Crystal  System  Method  Remark  Result
bare, unpassivated (110) RuAl  O atom (bonded to Mo, and to Al and Ru of the surface) of intact adsorbed MoO2Cl2, areal coverage of 1.00 per square nanometer  RPBE ΔSCF on r2SCAN+rVV10 geometries  its lab check passed, but had no case like this; partly dissociated, with a bond stretched by over 18%; at best metastable, as a reacted form is lower  oxygen 1s electron binding energy below the Fermi level after calibration against a single experimental peak 530.18 eV
thermal ALD of Ru on Ru(0001) from Ru(cymene)(chd), then NH3, then H2  doses: 10 Pa for 2 s then 100 Pa for 10 s then 100 Pa for 10 s, with 5 s purges, chd: 1,3-cyclohexadiene, cymene: p-cymene  a mean-field microkinetic model on optB88-vdW//rev-vdW-DF2 (worse than guessing on published processes)  this model missed its lab check; the model has no sink for the precursor's carbon, so any that stays limits growth; no growth of Ru, with solid C favoured; that may be false, as this functional puts deposition too far uphill  net Ru growth per cycle at 300 °C 0.0096 atoms/nm²
a-InGaZnO (In:Ga:Zn = 1:2:1)  Zn atom (neighbours O at 1.88, 1.93 and 1.93 Å; nearest metal Ga at 3.09 Å; 2.0 Å from the defect) at an O vacancy (charge +1; the missing O was bonded to 1 In, 1 Ga and 1 Zn; nearest metals Ga at 2.0 Å, Zn at 2.0 Å, In at 2.9 Å, Ga at 3.1 Å and Ga at 3.2 Å)  r2SCAN meta-GGA  a learned potential made the glass; this form is never the stable one in HSE06  spin-up minus spin-down s-electron count in the atomic PAW sphere 0.024 electrons; atomic p spin population (PAW sphere) 0.033 electrons; d-orbital spin population in the atom's PAW sphere 0.011 electrons
non-crystalline InGaZnO4 formed by cooling at 3 kelvin per picosecond  O atom (bonded to 2 In and 1 Ga at 1.90 to 2.13 Å), no defects, quench #4  HSE06 on r2SCAN geometries  such values missed their lab check; a learned potential made the glass  ¹⁷O C_Q 5.93 MHz
Ta(NMe2)5 adsorbed on hydroxylated α-Al2O3(0001), with 15.3 bridging OH per nm²  intact molecule, surface coverage 0.73 nm^-2  r2SCAN+rVV10  -  net Bader charge of the adsorbate 0.01 e; adsorption-induced vacuum level shift -0.10 eV
Mo(CO)6 adsorbed on hydroxylated monoclinic HfO2(-111), with 2.3 terminal OH, 2.3 bridging OH and 2.3 H2O per nm²  intact molecule, surface coverage 0.76 nm^-2  r2SCAN+rVV10  -  shortest adsorbate–surface O–Hf distance 2.58 Å; shortest H-bond distance r(H···O), surface-donated 2.24 Å; largest change in Mo–C bond distance upon adsorption -0.025 Å
bare Cu(111)  MoF6 adsorbed, 0.88 nm² cell  RPBE//r2SCAN+rVV10  not checked against measurements  molecular adsorption energy (negative if bound) 0.02 eV
gaseous SiMe3(StBu)  name: (tert-butanethiolato)trimethylsilane  PBE0-D3(BJ)//ωB97X-D3(BJ)  not checked against measurements  vertical ionisation energy (VIE) 8.23 eV; adiabatic IP 7.95 eV; EA (adiabatic, anion made up of loosely associated fragments) 0.12 eV; anion vertical detachment energy (anion consists of loosely bound fragments) 2.78 eV